DFT results

Task: estimate the rev-vdW-DF2 result for a 2D sheet of GeBiSbSe4 (remark: doubtful).
Answer: electron affinity (EA) 5.07 eV

Task: estimate the PBEsol result for a 2D sheet of ZnCl2.
Answer: electron affinity (EA) 3.10 eV

Q: What does PBE0@PBE give for a 2D sheet of CdTeMoO6?
A: The electron affinity (EA) is 3.88 eV.

Q: What does PBEsol+D3(BJ) give for a 2D sheet of PbP?
A: The electron affinity (EA) is 4.71 eV.

Task: estimate the LDA result for a 2D sheet of NiZn3Br8.
Answer: electron affinity (EA) 5.82 eV

Task: estimate the PBEsol result for a 2D sheet of Ga2Te2Se.
Answer: electron affinity (EA) 4.14 eV

Task: estimate the MS2 result for a sheet of W2Mo2S5Se3 (+1.2% uniaxial strain in its plane, at right angles to a shortest lattice vector) (remark: doubtful).
Answer: electron affinity (EA) 3.91 eV

Task: estimate the LDA result for a 2D sheet of GeBi2S2Te2.
Answer: electron affinity (EA) 5.12 eV

Task: estimate the HSE06 result for a 2D sheet of Sb4S3SeTe2 (remark: doubtful).
Answer: electron affinity (EA) 4.38 eV

Task: estimate the r²SCAN result for a 2D sheet of PtSSe (in the SnSSe lattice) (remark: doubtful).
Answer: electron affinity (EA) 5.06 eV

Q: What does HSE06 give for a 2D sheet of Sc2Te3?
A: The electron affinity (EA) is 4.47 eV.

Task: estimate the PBE result for a sheet of PbO.
Answer: electron affinity (EA) 2.30 eV

Q: What does PBEsol give for a 2D sheet of CoF2?
A: The electron affinity (EA) is 5.65 eV.

Q: What does PBEsol give for a 2D sheet of BiTeI (+1% in-plane biaxial strain) (remark: doubtful)?
A: The electron affinity (EA) is 4.50 eV.

Task: estimate the LDA result for a 2D sheet of PtSnSe4 (+2% in-plane biaxial strain).
Answer: electron affinity (EA) 4.99 eV

Q: What does PBEsol give for a 2D sheet of BiSbTe3?
A: The electron affinity (EA) is 4.37 eV.

Q: What does PBE+D3(BJ) give for a 2D sheet of AsI3 (+1% in-plane biaxial strain)?
A: The electron affinity (EA) is 3.99 eV.

Q: What does LAK give for a 2D sheet of SnZrS2Se2 (uniaxial strain εxx = +2%, x ∥ shortest lattice vector) (remark: doubtful)?
A: The electron affinity (EA) is 6.16 eV.

Task: estimate the r²SCAN result for a 2D sheet of GaTe.
Answer: electron affinity (EA) 3.70 eV

Task: estimate the HSEsol result for a sheet of Cu2TeS4 (remark: doubtful: the step to a band edge, which was taken from another method's bands, may not hold here).
Answer: electron affinity (EA) 4.99 eV

Task: estimate the AM05 result for a 2D sheet of MgCl2.
Answer: electron affinity (EA) 1.92 eV

Task: estimate the rSCAN result for a 2D sheet of CdO (remark: doubtful).
Answer: electron affinity (EA) 3.97 eV

Task: estimate the PBEsol result for a 2D sheet of BiTeCl (uniaxial strain εxx = -1.6%, x ∥ shortest lattice vector) (remark: doubtful).
Answer: electron affinity (EA) 4.01 eV

Task: estimate the LDA result for a sheet of MoTe2 (-2.4% biaxial strain in its plane).
Answer: electron affinity (EA) 3.92 eV